First-principles data

Formula	System	Theory	Remark	Vertical emission energy if radiative (electron capture at charge +1) [eV]	Vertical photoionization energy (hole release from charge +1) [eV]
elemental silicon	vacancy-vacancy pair (Vac_Si–Vac_Si), net spin moment: 1 μB for charge +1, 0 μB for charge 0	DFT (r2SCAN)	may be a broken-symmetry spin state; such energies were too low in their lab check	0.68	0.10